{"formula": "YSc2Fe9", "sg": "R-3m", "xc": "r²SCAN", "net magnetic moment [μB per atom]": 1.58}
{"formula": "Cu1 Pt1 Zn1", "sg": "Imm2", "xc": "r²SCAN", "absorption of a small sphere in water (400 to 700 nm) [μm²/μm³]": 20, "absorption of a small sphere in water (700 to 1350 nm) [μm²/μm³]": 4.9}
{"formula": "Br1 Cl1 Eu2 O2 Zn1", "sg": "I4mm", "xc": "r2SCAN shifted to the HSE06 gap", "refractive index at 589 nm (across c)": 2.08, "refractive index at 589 nm (along c)": 2.22}
{"formula": "Fe2 Pd1 Pt1", "sg": "Cmmm", "xc": "r²SCAN", "plasma frequency [eV]": 6.31, "rms Fermi velocity [×10⁵ m/s]": 6.00, "resistivity times mean free path [×10⁻¹⁶ Ω m²]": 9.00, "lowest plasma frequency [eV]": 5.94, "highest plasma frequency [eV]": 6.68, "resistivity times mean free path along best axis [×10⁻¹⁶ Ω m²]": 7.44}
{"formula": "TmMn2", "sg": "P63/mmc", "xc": "r²SCAN", "unscreened plasma energy of free electrons [eV]": 1.06, "least unscreened plasma energy over polarisations [eV]": 0.96, "lowest plasmon [eV]": 14.30, "plasmonic quality −ε1/ε2 at 633 nm": 0.08, "sunlight absorbed by an opaque piece [%]": 46, "daylight through a 10 nm film [%]": 30}
{"formula": "Sr5Zr3F22", "sg": "P21212", "xc": "HSE06", "theoretical band gap [eV]": 7.83}
{"formula": "Ga1 Mg3 Rh4", "sg": "R-3m", "xc": "r²SCAN", "resistivity times mean free path along worst axis [×10⁻¹⁶ Ω m²]": 9.99}
{"formula": "Hg5Se4S", "sg": "R3m", "xc": "HSE06", "theoretical band gap [eV]": 0.00}
{"formula": "Cu1 Mn2 O4", "sg": "Imma", "xc": "r2SCAN+U", "formation energy [eV per atom]": -1.65}
{"formula": "Np1 Se6 Sn2 Tl3", "sg": "C2/m", "xc": "r2SCAN+rVV10", "magnetisation [T]": 0.095, "spin polarisation at Fermi level [%]": -17}
{"formula": "Sr2Mn2SnO8", "sg": "C2/m", "xc": "HSE06", "sizes of the largest moments within atomic spheres (Mn) [μB]": 2.65}
{"formula": "Ag4AuO4", "sg": "I4/m", "xc": "r²SCAN", "mean Bader charge (Ag) [e]": 0.70, "mean Bader charge (Au) [e]": 1.00, "mean Bader charge (O) [e]": -0.95}
{"formula": "C5H3N2S2", "sg": "P21", "xc": "HSE06", "sizes of the largest moments within atomic spheres (N) [μB]": 0.28}
{"formula": "Ca4 Fe3 Mn1 O30 Si10", "sg": "P1", "xc": "r2SCAN+U", "nearest neighbours (Si–O) [Å]": 1.55, "nearest neighbours (Mn–O) [Å]": 1.86, "nearest neighbours (Fe–O) [Å]": 1.87, "nearest neighbours (Ca–O) [Å]": 2.13}
{"formula": "Al2 Sc2 Y1", "sg": "P4/mbm", "xc": "r²SCAN", "largest spin moment within a sphere [μB]": 0.32, "mean spin splitting in the top 1 eV of filled states [eV]": 0.020, "mean spin splitting in the bottom 1 eV of empty states [eV]": 0.023, "largest spin polarisation of a current [%]": 0.0, "best other order less best altermagnet [meV per magnetic atom]": 1.1}
{"formula": "Al1 In1 Zn1", "sg": "P21/m", "xc": "r²SCAN", "permittivity at 633 nm (ε1)": -33, "permittivity at 633 nm (ε2)": 36}